Computed values

Calculations on Ge on Ga's site in beta-Ga2O3 [C2/m] (tetrahedral Ga site, charge +1, no free-carrier scattering, 1e20 defects/cm³, averaged over directions) with r2SCAN + T-matrix and Boltzmann transport (remark: this method missed its lab check on dopants that give free carriers; the defect's scattering is probably a little low) yield a kL (T = 200 K) of 30.3 W/m·K, a kL (T = 400 K) of 13.1 W/m·K and a kL (T = 600 K) of 8.45 W/m·K. Calculations on a calcium atom occupying a silicon lattice site (Ca_Si) in zincblende Ge0.5Si0.5 (ordered structure, neutral charge state, off-center Ca, defect concentration 1×10²⁰ cm⁻³) with PBEsol (partly with r2SCAN force constants) + T-matrix and Boltzmann transport (remark: the same calculation in r2SCAN missed its lab check; rough, as its electronic state depends on the k-points; the real, disordered material conducts heat much less well; rough, as an atom is too loosely held to be harmonic; rough, as it relaxed to another structure than r2SCAN's; that move may be an artifact of one k-point; rough, as its distortion may be an artifact of one k-point; sensitive to a small gap between the defect's levels) yield a kL (T = 200 K) of 25.5 W/m·K, a kL (T = 400 K) of 16.9 W/m·K and a kL (T = 600 K) of 13.5 W/m·K. With r2SCAN + T-matrix and Boltzmann transport, we obtain for a gallium atom occupying a carbon lattice site (Ga_C) in 4H-SiC (polytype 4H, site C_h, q = -1, N_def = 1E20 cm^-3, carrier scattering excluded, direction-averaged) (remark: this method missed its lab check on dopants that give free carriers; the defect's scattering is probably a little low) a kL (T = 200 K) of 290 W/m·K, a kL (T = 400 K) of 129 W/m·K and a kL (T = 600 K) of 88.4 W/m·K. With r2SCAN + T-matrix and Boltzmann transport, we obtain for an yttrium atom occupying a gallium lattice site (Y_Ga) in rhombohedral ZnInGaO4 [R3m, no. 160] (1 × 10²⁰ neutral defects per cm³, ordered configuration, averaged over crystal directions) (remark: this method missed its lab check; the real, disordered material conducts heat much less well) a kL (T = 200 K) of 37.3 W/m·K, a kL (T = 400 K) of 15.9 W/m·K and a kL (T = 600 K) of 10.2 W/m·K. With r2SCAN + T-matrix and Boltzmann transport, we obtain for In on Hf's site in monoclinic HfO2 [P21/c] (charge -1, no free-carrier scattering, 1e20 defects/cm³, averaged over directions) (remark: this method missed its lab check on dopants that give free carriers; the defect's scattering is probably a little low; the host's anharmonic force constants fit less well than usual) a kL (T = 200 K) of 19.9 W/m·K, a kL (T = 400 K) of 9.17 W/m·K and a kL (T = 600 K) of 6.17 W/m·K. With r2SCAN + T-matrix and Boltzmann transport, we obtain for a scandium atom occupying a magnesium lattice site (Sc_Mg) in rocksalt MgO (defects of charge +1 at 1 × 10²⁰ cm⁻³, no scattering by free electrons or holes) (remark: this method missed its lab check on dopants that give free carriers; the defect's scattering is probably a little low) a kL (T = 200 K) of 76.3 W/m·K, a kL (T = 400 K) of 35.6 W/m·K and a kL (T = 600 K) of 22.7 W/m·K. With r2SCAN + T-matrix and Boltzmann transport, we obtain for interstitial Mo in zinc-blende GaAs [F-43m] (neutral, 1e20 defects/cm³) (remark: this method missed its lab check) a kL (T = 200 K) of 29.5 W/m·K, a kL (T = 400 K) of 17.3 W/m·K and a kL (T = 600 K) of 12.5 W/m·K. Calculations on a tellurium atom occupying a phosphorus lattice site (Te_P) in zincblende InP [F-43m, no. 216] (defects of charge +1 at 1 × 10²⁰ cm⁻³, no scattering by free electrons or holes) with r2SCAN + T-matrix and Boltzmann transport (remark: this method missed its lab check on dopants that give free carriers; the defect's scattering is probably a little low) yield a kL (T = 200 K) of 35.8 W/m·K, a kL (T = 400 K) of 19.9 W/m·K and a kL (T = 600 K) of 13.6 W/m·K. Calculations on a silicon atom occupying a phosphorus lattice site (Si_P) in zincblende BP (defects of charge -1 at 1 × 10²⁰ cm⁻³, no scattering by free electrons or holes) with PBEsol (partly with r2SCAN force constants) + T-matrix and Boltzmann transport (remark: the same calculation in r2SCAN missed its lab check on dopants that give free carriers; the change in the bonds probably reaches beyond the atoms calculated) yield a kL (T = 200 K) of 859 W/m·K, a kL (T = 400 K) of 310 W/m·K and a kL (T = 600 K) of 189 W/m·K. Calculations on a chlorine atom occupying an arsenic lattice site (Cl_As) in cubic BAs [F-43m, no. 216] (defect conc. 1E20/cm³, zero charge, 2 unpaired e⁻) with HSE06 (partly with r2SCAN force constants) + T-matrix and Boltzmann transport (remark: the same calculation in r2SCAN missed its lab check; leaves out scattering by the defect's spin or reorientation; from a small supercell, whose images affect the defect strongly) yield a kL (T = 200 K) of 184 W/m·K, a kL (T = 400 K) of 116 W/m·K and a kL (T = 600 K) of 94.0 W/m·K. With PBEsol (partly with r2SCAN force constants) + T-matrix and Boltzmann transport, we obtain for an antimony atom occupying an aluminum lattice site (Sb_Al) in alpha-Al2O3 (off-centre Sb configuration, q = -2, n_def = 1 × 10^20 cm^-3, phonon–electron scattering omitted, directional avg.) (remark: the same calculation in r2SCAN missed its lab check on dopants that give free carriers; the defect's scattering is probably a little low; may not be converged in the phonon mesh; the change in the bonds probably reaches beyond the atoms calculated) a kL (T = 200 K) of 33.7 W/m·K, a kL (T = 400 K) of 17.4 W/m·K and a kL (T = 600 K) of 12.4 W/m·K. Calculations on Cl on N's site in wurtzite GaN [P63mc] (charge +2, no free-carrier scattering, 1e20 defects/cm³, averaged over directions) with HSE06 (partly with r2SCAN force constants) + T-matrix and Boltzmann transport (remark: the same calculation in r2SCAN missed its lab check on dopants that give free carriers; the defect's scattering is probably a little low) yield a kL (T = 200 K) of 188 W/m·K, a kL (T = 400 K) of 94.4 W/m·K and a kL (T = 600 K) of 66.3 W/m·K.